First-principles data

MACE-MPA-0 (machine-learned potential) run on O₆SnSrTi₂ (Fm3̄m) finished: lowest q = 0 optical phonon frequency ν_opt (minus sign if imaginary) = -166.2 cm⁻¹
PBE+D3(BJ) run on Al₄As₃InP₂ (R3m) finished: effective mass of electrons = 0.36 mₑ
PBE run on CoNiSiSn (P4mm), biaxial ε_∥ = -1%, (001) plane finished: average v_F = 3.199 10⁵ m/s
rigid-ion Morse (force field) run on GeO₈Si₂Zr (Imm2) (remark: without LO-TO splitting) finished: top zone-centre optical mode = 1086 cm⁻¹
RPBE run on CaO₄SrTi (I4mm), biaxial ε_∥ = -2%, (001) plane finished: directionally averaged hole effective mass (harmonic mean) = 1.512 mₑ
PBE run on fluorite-type NiSi₂, under an applied pressure of 12 GPa finished: cell parameter a = 5.326 Å, mass density = 5.049 g/cm3, average nearest-neighbor distance = 2.306 Å, minimum first-shell coordination distance d_min of Ni = 2.306 Å, longest Ni bond length in the first coordination shell = 2.306 Å, relative volume variation = -6.690 % [experiment: NiSi2 (C1, Fm-3m) at ambient pressure: a = 5.4 Å; NiSi2 (cubic, Fm-3m) at ambient pressure: density = 4.83 g/cm³ (298 K)]
PBE run on AlCd₃ (P6̄m2) finished: mass density = 7.133 g/cm3, average nearest-neighbor distance = 3.002 Å, cell parameter a = 3.002 Å, lattice parameter c = 10.86 Å, average Cd-site bond length (12 nearest neighbors) = 3.126 Å
PET-MAD-S 1.6 (machine-learned potential) run on C₃GeNb₃Sn (Pm) finished: arithmetic mean of the Voigt and Reuss shear moduli = 29.66 GPa, Young's modulus (Voigt–Reuss–Hill average) = 81.18 GPa